Formula  Space group  Case  Functional  Remark  Defect formation energy [eV]
SrZn2Sb2  P-3m1  neutral missing Sr atom, 30-atom cell, from the pure elements  PBE+D3  doubtful: it includes the strain energy of another functional's geometry  3.25
β-silicon nitride  P63/m  neutral missing Si atom, 28-atom cell, Si-rich  LDA  doubtful: it includes the strain energy of another functional's geometry  12.37
Ga3Al2P2As3  Cm  neutral antisite As on the P sublattice (next to 3 Al and 1 Ga), 30-atom cell, from the pure elements  PBEsol  -  0.23
lithium antimonide (Li3Sb)  Pm-3m  neutral antisite Li on the Sb sublattice, 32-atom cell, Li-rich  LDA  doubtful: it includes the strain energy of another functional's geometry  -1.51
TiTaW  Imma  neutral missing Ti atom, 36-atom cell, from the pure elements  r²SCAN  doubtful: it includes the strain energy of another functional's geometry  2.47
PtPdGeSi  Pmn21  neutral N interstitial, 32-atom cell, from the pure elements  PBE  doubtful: it includes the strain energy of another functional's geometry  2.54
MgZnO2  P3m1  neutral Mg-on-Zn antisite (site 1 of 2), 32-atom cell, from the pure elements  PW91  doubtful: it includes the strain energy of another functional's geometry  -2.47
ordered Cd0.5Zn0.5S  R3m  neutral missing Cd atom, 28-atom cell, from the pure elements  LDA  -  3.61
ordered Ge0.125Si0.875  R3m  neutral H at an interstitial site, under +1% of biaxial strain in the (0001) plane ({111} on the underlying cubic axes), 32-atom cell, from the pure elements  LDA  -  1.22
ordered In0.375Al0.625Sb  Pm  neutral missing In atom (site 3 of 3), 32-atom cell, from the pure elements  PBEsol  doubtful  2.00
InAlPSb  R3m  neutral antisite In on the Al sublattice, 28-atom cell, from the pure elements  LDA  -  0.18
Rb4GeS4  P-43m  neutral S vacancy, 36-atom cell, from the pure elements  MACE-MPA-0 (machine-learned potential)  -  1.66
GeSi5N8  I-4  neutral Ge-on-Si antisite (site 2 of 2), 28-atom cell, from the pure elements  LDA  -  2.55
Zn4GeSiO8  I-4  neutral Zn vacancy, 28-atom cell, from the pure elements  PBEsol  -  6.43
Pd3P2S8  P-3m1  neutral P vacancy, 26-atom cell, from the pure elements  MACE-MPA-0 (machine-learned potential)  doubtful: it includes the strain energy of another functional's geometry  1.36
TiSnS4  P3m1  neutral O at an interstitial site, 24-atom cell, from the pure elements  LDA  -  -1.47
Ba2BiTaO6  Pm  neutral Ba vacancy, 30-atom cell, from the pure elements  PBE  -  5.04
Ta7W  Im-3m  neutral antisite Ta on the W sublattice, 32-atom cell, Ta-rich  PBEsol  doubtful: it includes the strain energy of another functional's geometry  -0.01
AuBiTe4  P2/m  neutral missing Au atom, 24-atom cell, from the pure elements  PBEsol  -  0.72
HfNbS4  P-3m1  neutral missing S atom (next to 3 Hf), 24-atom cell, from the pure elements  r2SCAN+D3(BJ)  -  4.37
TaWS2Se2  P3m1  neutral missing Ta atom, 24-atom cell, from the pure elements  MACE-MPA-0 (machine-learned potential)  doubtful: it includes the strain energy of another functional's geometry  4.28
TiP-type ZrAs  P63/mmc  neutral As vacancy (site 2 of 2), 32-atom cell, As-rich  r²SCAN  -  4.03
Zn4SSeTe2  P-42m  neutral S interstitial, 32-atom cell, from the pure elements  PBEsol  -  0.87
SnPt3S2Se6  P3m1  neutral missing Pt atom (site 1 of 3), 36-atom cell, from the pure elements  r2SCAN+D3(BJ)-ATM  doubtful: it includes the strain energy of another functional's geometry  4.22
Pb4S2SeTe  R3m  neutral Pb vacancy (next to 6 S), 32-atom cell, from the pure elements  MACE-MPA-0 (machine-learned potential)  -  1.57
Al3BN4  P-42m  neutral missing Al atom (site 2 of 2), under +2.4% of biaxial strain in the (001) plane, 32-atom cell, from the pure elements  r²SCAN  doubtful: it includes the strain energy of another functional's geometry  7.59
Ti3S5Se  -  neutral missing S atom (site 2 of 5) in a sheet, 27-atom cell, from the pure elements  RPBE  doubtful: it includes the strain energy of another functional's geometry  1.80
WReO6  P4/mmm  neutral O vacancy (next to 2 Re), 32-atom cell, from the pure elements  PBE  doubtful  3.85
ordered AlP0.25As0.75  Amm2  neutral missing Al atom (next to 3 As and 1 P), 32-atom cell, from the pure elements  PBE+D3(BJ)  doubtful: it includes the strain energy of another functional's geometry  4.27
ScInAl2N4  Pm  neutral missing N atom (next to 1 Al, 2 In and 1 Sc), 32-atom cell, from the pure elements  PBE  -  2.45
zirconium carbosulfide MAX phase  -  neutral missing Zr atom, 32-atom cell, from the pure elements  revPBE  doubtful: it includes the strain energy of another functional's geometry  4.52
Si3GeSn2  P3m1  neutral antisite Si on the Ge sublattice, 24-atom cell, from the pure elements  PET-OMAD-S (machine-learned potential)  -  0.09